DFT results

| compound | space group | functional | result | experiment |
|---|---|---|---|---|
| ErAgTe2 | P3m1 | r2SCAN meta-GGA | density 7.01 g/cm^3; formation energy ΔEcp relative to the most competing phases 21 meV per atom | density = 7.8 g/cm³ (trigonal, CuScS2 type, single crystal, X-ray) |
| β-molybdenum(IV) telluride | - | r2SCAN+D4 | density 7.39 g/cm^3; formation energy ΔEcp relative to the most competing phases 15 meV per atom; density of states at the Fermi level 0.20 per eV per atom | density = 7.67 g/cm³ (β, monoclinic) |